Simulation summary

r²SCAN gives monoclinic Cu2PaRbS4 (C2/m) a modulus of rigidity of 18 GPa and a Young's modulus of 46 GPa.
r2SCAN+rVV10 predicts that rhombohedral AcTe2Tl (R-3m) has a heat of formation of -1.3 eV/atom.
r2SCAN+rVV10 gives a neutral vacancy on the Te sublattice (V(Te)) in trigonal As2CdLi4MgTe (P3m1) a change in total cell magnetization due to one vacancy of 0.00 Bohr magnetons.
r²SCAN gives monoclinic As4AuLa2 (Pm) a modulus of rigidity of 36 GPa and a Young's modulus of 93 GPa.
r²SCAN gives the (11-20) face of rhombohedral Bi2Na7Nb5O21 (R3) (remark: perhaps lowered by a distortion) a γ_surf of 1.1 J/m^2.
r2SCAN+U gives Ni6Ga2O9 (R-3) a heat of formation of -1.5 eV/atom.
r2SCAN+rVV10 predicts that orthorhombic ClLiS3Zn3 (Pmn21) has a total magnetic moment per atom of 0.0 μB/atom.
r²SCAN gives the (105) face of tetragonal LaNi2Si2 (I4/mmm) (NSP calculation) a γ_surf of 1.4 J/m^2.